Simulation summary

formula	functional	remark	result
SiO2 with a HfSn overlayer	r²SCAN	a learned potential made the glass	effective work function (EWF) 4.362 eV; vacuum work function of the electrode cleaved from the insulator 4.233 eV; rigid work of separation 0.627 J m⁻²
Cd3Be on amorphous HfO2	r²SCAN	a learned potential made the glass; this method failed a lab check: effective work function on HfO₂	effective work function (EWF) 3.681 eV
HfO2 with an AlTc overlayer	r²SCAN	a learned potential made the glass; this method failed a lab check: effective work function on HfO₂	effective work function (EWF) 3.719 eV
AlCo on amorphous HfO2	r²SCAN	a learned potential made the glass; this method failed a lab check: effective work function on HfO₂	effective work function (EWF) 3.748 eV
Al2O3 with an Au overlayer	r²SCAN	a learned potential made the glass; this method failed a lab check: effective work function on HfO₂	effective work function (EWF) 5.199 eV
HfO2 with a Ga3Al overlayer	r²SCAN	a learned potential made the glass; this method failed a lab check: effective work function on HfO₂	effective work function (EWF) 3.694 eV
Al2O3 with a crystalline HfW overlayer	r²SCAN	a learned potential made the glass; this method failed its lab check	effective work function (EWF) 3.863 eV
HfO2 with a largely disordered Ru3Ba overlayer, interfacial oxygen 4.5 nm⁻²	r²SCAN	a learned potential made the glass; this method failed its lab check	effective work function (EWF) 3.542 eV
ZrO2 with a crystalline NbTiN2 overlayer, interfacial oxygen 7 nm⁻²	r²SCAN	a learned potential made the glass; this method failed its lab check	effective work function (EWF) 5.005 eV
HfO2 with a crystalline Mo3HfN4 overlayer	r²SCAN	a learned potential made the glass; this method failed its lab check	effective work function (EWF) 3.811 eV
HfSiO4 with a crystalline W3AlN4 overlayer, interfacial oxygen 4.5 nm⁻²	r²SCAN	a learned potential made the glass; this method failed its lab check	effective work function (EWF) 4.585 eV
Al2O3 with a crystalline Ti overlayer, interfacial oxygen 4.5 nm⁻²	r²SCAN	a learned potential made the glass; this method failed its lab check	effective work function (EWF) 3.673 eV
HfO2 with a V3Pd overlayer	r²SCAN	a learned potential made the glass; this method failed a lab check: effective work function on HfO₂	effective work function (EWF) 3.916 eV
crystalline Cr3Be on amorphous ZrO2 with 2 O/nm² between them	r²SCAN	a learned potential made the glass; this method failed its lab check	effective work function (EWF) 3.993 eV
HfSiO4 with a crystalline Nb overlayer, interfacial oxygen 2 nm⁻²	r²SCAN	a learned potential made the glass; this method failed its lab check	effective work function (EWF) 4.029 eV
HfO2 with a largely disordered Zr3Cr overlayer, interfacial oxygen 4.5 nm⁻²	r²SCAN	a learned potential made the glass; this method failed its lab check	effective work function (EWF) 3.572 eV
crystalline Mg on amorphous Al2O3	r²SCAN	a learned potential made the glass; this method failed its lab check	effective work function (EWF) 3.284 eV
HfSiO4 with a crystalline Be overlayer, interfacial oxygen 4.5 nm⁻²	r²SCAN	a learned potential made the glass; this method failed its lab check	effective work function (EWF) 3.930 eV
ZrO2 with a Lu3Ti overlayer	r²SCAN	a learned potential made the glass; this method failed a lab check: effective work function on HfO₂	effective work function (EWF) 3.593 eV
Al2O3 with a crystalline TaVN2 overlayer, interfacial oxygen 7 nm⁻²	r²SCAN	a learned potential made the glass; this method failed its lab check	effective work function (EWF) 5.826 eV
HfO2 with a crystalline Zr3NbN4 overlayer, interfacial oxygen 4.5 nm⁻²	r²SCAN	a learned potential made the glass; this method failed its lab check	effective work function (EWF) 4.362 eV
Ag on amorphous SiO2	r²SCAN	a learned potential made the glass	effective work function (EWF) 3.985 eV; vacuum work function of the electrode cleaved from the insulator 4.031 eV; rigid work of separation 0.238 J m⁻²
SiO2 with a Ni3Zn overlayer	r²SCAN	a learned potential made the glass	effective work function (EWF) 4.155 eV; vacuum work function of the electrode cleaved from the insulator 4.382 eV; rigid work of separation 0.590 J m⁻²
ZrO2 with a largely disordered AgRe overlayer, interfacial oxygen 7 nm⁻²	r²SCAN	a learned potential made the glass; this method failed its lab check	effective work function (EWF) 5.156 eV
ZrO2 with a crystalline Ta3WN4 overlayer, interfacial oxygen 2 nm⁻²	r²SCAN	a learned potential made the glass; this method failed its lab check	effective work function (EWF) 4.653 eV
crystalline Ta3Zr on amorphous HfO2 with 7 O/nm² between them	r²SCAN	a learned potential made the glass; this method failed its lab check	effective work function (EWF) 3.647 eV
Al2O3 with a Rh3Nb overlayer	r²SCAN	a learned potential made the glass; this method failed a lab check: effective work function on HfO₂	effective work function (EWF) 4.562 eV
crystalline VWC2 on amorphous HfO2 with 7 O/nm² between them	r²SCAN	a learned potential made the glass; this method failed its lab check	effective work function (EWF) 4.678 eV
Al2O3 with a Mn3Ir overlayer	r²SCAN	a learned potential made the glass; this method failed a lab check: effective work function on HfO₂	effective work function (EWF) 4.651 eV
largely disordered Ba on amorphous Al2O3 with 2 O/nm² between them	r²SCAN	a learned potential made the glass; this method failed its lab check	effective work function (EWF) 3.146 eV
Al2O3 with a crystalline Zn overlayer	r²SCAN	a learned potential made the glass; this method failed its lab check	effective work function (EWF) 4.292 eV
largely disordered CaCd on amorphous ZrO2 with 2 O/nm² between them	r²SCAN	a learned potential made the glass; this method failed its lab check	effective work function (EWF) 3.480 eV